First-principles data

Compound	Space group	measured	Method	Calculated density [g/cc]	E_compound − E_competing phases [meV atom⁻¹]	Crystal binding energy relative to isolated atoms [eV/atom]	DOS at E_F [per eV per atom]
Cu2MnAl Heusler alloy	Fm-3m	density 6.6 g/cm³ (β, ordered Heusler, calculated from X-ray structure)	r2SCAN	6.74	-5	3.88	0.30
Tl2Ni3S2	R-3m	-	PBE	8.60	7	3.76	0.71